With GGA-PBE, we obtain for tetragonal PrFe₄As₂ [P4₂/mnm, No. 136] a lattice constant a of 7.573 Å and a lattice constant c of 3.798 Å.
With GGA-PBE, we obtain for Nb4Pd3P8 [P-4m2] a calculated band gap of 0.00 eV.
With PBE+D3(BJ), we obtain for Sb2SSeTe [R3m] (+1.5% biaxial strain in the (0001) plane) an energy relative to the unstrained cell of 3.208 meV/atom and a mean in-plane stress, positive in tension of 1.278 GPa.
With GGA-PBE, we obtain for Mg2CdPAs [P3m1] (+1.2% biaxial strain in the (0001) plane) an energy relative to the unstrained cell of 2.185 meV/atom and a mean in-plane stress, positive in tension of 1.449 GPa.
With vdW-DF-C09, we obtain for tetragonal PbSrZrSnO₆ [P4/mmm, No. 123] a volume of 14.0 Å³ per atom.
With MACE-MPA-0 (machine-learned potential), we obtain for trigonal PbGe₂Se₃ [P3̄m1, No. 164] ((0001) biaxial strain, ε = +0.8%) a volume of 25.2 Å³ per atom.
With DFT-LDA, we obtain for orthorhombic PtPdSi₂ [Pmn2₁, No. 31] a density of 10.20 g/cm³ and a mean distance to the nearest neighbour of 2.412 Å.
Calculations on BeCd2O3 [Imm2] with MACE-MPA-0 (machine-learned potential) (remark: without LO-TO splitting) yield a top optical phonon of 702 cm⁻¹.
Calculations on cubic MnNiAgGe [F4̄3m, No. 216] with GGA-PBEsol yield an energy of formation of 0.12 eV per atom.
Calculations on tetragonal Ru₂PtNi [P4mm, No. 99] ((001) biaxial strain, ε = +1.2%) with MACE-MPA-0 (machine-learned potential) yield an energy relative to the unstrained cell of 4.305 meV/atom and a mean in-plane stress, positive in tension of 4.068 GPa.
Calculations on trigonal Pd₃Au₂CuSn₆ [P3̄m1, No. 164] with PET-OMat-S (machine-learned potential) yield an energy of formation of -0.33 eV per atom.
With GFN1-xTB (tight binding), we obtain for orthorhombic ordered Sn₀.₃₇₅Si₀.₆₂₅ [Cmm2, No. 35] (-2% strain applied along the [100] axis) a volume of 24.5 Å³ per atom.